compound, symmetry, system, method, remark, result
Ba2 Nb5 O9, "P4/mmm, #123", "Ag(Nb) center (5-fold site), 1 in every 10 substituted", r2SCAN meta-GGA, -, unit-cell parameter a 4.230 angstrom; lattice parameter c 12.20 angstrom; mean dopant–neighbour distance over the 5 closest atoms 2.342 angstrom; change in average atomic volume 2.127 %
Cu2 Pd3, "P4/mmm, #123", -, r2SCAN meta-GGA, -, unit-cell parameter a 2.746 angstrom; lattice parameter c 18.04 angstrom; theoretical density 10.90 g/cm3; ⟨dNN⟩ 2.628 angstrom; minimum nearest-neighbour distance 2.613 angstrom
Ga2 Ge2 O7, "P2_1/c, #14", -, HSE06 hybrid DFT, -, unit-cell parameter a 4.989 angstrom; lattice constant b 9.716 angstrom; lattice parameter c 5.615 angstrom
As4 Ca3 Cu2 Mg2, "P-3m1, #164", "Ag(Cu) center, 1 in every 6 substituted", r2SCAN meta-GGA, -, unit-cell parameter a 4.264 angstrom; lattice parameter c 15.05 angstrom; mean dopant–neighbour distance over the 3 closest atoms 2.580 angstrom; change in average atomic volume 1.279 %
monazite-type strontium selenate, -, "Pb(Sr) center, 1 in every 4 substituted", HSE06 hybrid DFT, -, unit-cell parameter a 6.939 angstrom; lattice constant b 7.418 angstrom; lattice parameter c 8.709 angstrom; mean dopant–neighbour distance over the 9 closest atoms 2.734 angstrom; change in average atomic volume 1.151 %
Ag1 C2 Rb1, "P4/mmm, #123", -, HSE06 hybrid DFT, -, unit-cell parameter a 4.553 angstrom; lattice parameter c 5.315 angstrom; theoretical density 3.276 g/cm3; ⟨dNN⟩ 1.948 angstrom; minimum nearest-neighbour distance 1.237 angstrom
Mg1 Nb2 O8 Ti1, "C2, #5", "Ge(Nb) center (8-fold site), 1 in every 4 substituted", r2SCAN meta-GGA, -, unit-cell parameter a 6.330 angstrom; lattice constant b 11.22 angstrom; lattice parameter c 4.847 angstrom; mean dopant–neighbour distance over the 8 closest atoms 2.208 angstrom; change in average atomic volume 3.168 %
Al1 La2 Pt1, "R3m, #160", "Sn(Al) center, 1 in every 8 substituted", r2SCAN meta-GGA, -, unit-cell parameter a 4.593 angstrom; lattice parameter c 16.94 angstrom; mean dopant–neighbour distance over the 3 closest atoms 2.811 angstrom; change in average atomic volume 1.210 %
half-Heusler ZrIrAs, -, "Fe(Ir) center, 1 in every 8 substituted", r2SCAN meta-GGA, -, unit-cell parameter a 6.097 angstrom; mean dopant–neighbour distance over the 8 closest atoms 2.569 angstrom; change in average atomic volume -1.275 %
Cd3 K1 Li1 O4, "Cm, #8", "N(O) center (site 1 of 4), 1 in every 12 substituted", HSE06 hybrid DFT, -, unit-cell parameter a 11.91 angstrom; lattice constant b 3.639 angstrom; lattice parameter c 8.714 angstrom; mean dopant–neighbour distance over the 4 closest atoms 2.227 angstrom; change in average atomic volume 0.950 %
C1 Hf1 N1 Zr1, "I-4m2, #119", -, r2SCAN meta-GGA, -, unit-cell parameter a 4.618 angstrom; lattice parameter c 9.224 angstrom
Ba2 Ga4 Pd3 Sn1, "C222, #21", "Zn(Ga) center (site 1 of 3), 1 in every 12 substituted", r2SCAN meta-GGA, -, unit-cell parameter a 6.358 angstrom; lattice constant b 6.419 angstrom; lattice parameter c 10.89 angstrom; mean dopant–neighbour distance over the 4 closest atoms 2.619 angstrom; change in average atomic volume -0.113 %
Co1 Cr3, "Cmcm, #63", -, DFT (PBEsol), doubtful, unit-cell parameter a 5.591 angstrom; lattice constant b 7.983 angstrom; lattice parameter c 3.983 angstrom; theoretical density 8.031 g/cm3; ⟨dNN⟩ 2.420 angstrom; minimum nearest-neighbour distance 2.419 angstrom
Ca2Ag3In2, C2/m, -, r2SCAN meta-GGA, -, unit-cell parameter a 11.33 angstrom; lattice constant b 4.510 angstrom; lattice parameter c 7.208 angstrom; theoretical density 6.225 g/cm3; ⟨dNN⟩ 2.936 angstrom; conventional-cell β 113.5 °
NbInS2, P-6m2, -, r2SCAN meta-GGA, -, unit-cell parameter a 3.328 angstrom; lattice parameter c 8.714 angstrom; theoretical density 5.400 g/cm3; ⟨dNN⟩ 2.554 angstrom; minimum nearest-neighbour distance 2.472 angstrom
Al5 Rh2, "P6_3/mmc, #194", "Zn(Al) center (next to 8 Al and 4 Rh), 1 in every 20 substituted", r2SCAN meta-GGA, -, unit-cell parameter a 7.873 angstrom; lattice parameter c 7.877 angstrom; mean dopant–neighbour distance over the 12 closest atoms 2.798 angstrom; change in average atomic volume -0.146 %
Ag1 Au1 K4 P2, "C2/m, #12", -, r2SCAN meta-GGA, -, unit-cell parameter a 7.605 angstrom; lattice constant b 9.789 angstrom; lattice parameter c 5.995 angstrom
Ir1 Si2 Ti1 Y2, "P-4m2, #115", -, r2SCAN meta-GGA, -, unit-cell parameter a 3.991 angstrom; lattice parameter c 7.307 angstrom; theoretical density 6.763 g/cm3; ⟨dNN⟩ 2.697 angstrom; mean bond length at the Ti site for 8-fold coordination 2.694 angstrom
In5S8, I-4m2, "Ge substituting for In (4-fold site), 1 in 10", DFT (PBEsol), -, unit-cell parameter a 7.489 angstrom; lattice parameter c 10.59 angstrom; mean dopant–neighbour distance over the 4 closest atoms 2.283 angstrom; change in average atomic volume -2.107 %
Ga4 Pt13 Y6, "Im-3m, #229", "Zn(Pt) center (next to 6 Y), 1 in every 26 substituted", r2SCAN meta-GGA, -, unit-cell parameter a 9.507 angstrom; mean dopant–neighbour distance over the 6 closest atoms 2.914 angstrom; change in average atomic volume 0.304 %
Hf6CoP2, P31m, -, r2SCAN meta-GGA, -, unit-cell parameter a 7.300 angstrom; lattice parameter c 3.476 angstrom
B2 Fe1 Nb2, "P4/mbm, #127", -, r2SCAN meta-GGA, -, unit-cell parameter a 5.932 angstrom; lattice parameter c 3.248 angstrom
Al2 Mo1 Ni9, "P4/mmm, #123", "Mn(Ni) center (site 4 of 4), 5.56% Mn substitution", DFT (PBEsol), -, unit-cell parameter a 3.559 angstrom; lattice parameter c 10.54 angstrom; mean dopant–neighbour distance over the 12 closest atoms 2.514 angstrom; change in average atomic volume 0.442 %
Ge1 Li2 S4 Sn1, "Cm, #8", -, r2SCAN meta-GGA, -, unit-cell parameter a 8.332 angstrom; lattice constant b 9.195 angstrom; lattice parameter c 5.953 angstrom